Crystal; System; Functional; Remark; Mean length of the stretching bonds [Å]; Cartesian force constant between the bond's two atoms (along the bond) [eV/Å²]
α-cristobalite SiO2(101) with a single-silanol density of 4.9 nm⁻²; band of the antisymmetric C-H stretch of CH3 bonded to Si (6 modes per cell) at the reacting site after the step O-H* + SiMe3(NMe2) → O-SiMe3* + HNMe2, 1.6 nm² supercell; r²SCAN+rVV10; the product may have lower forms; 1.095; 30.0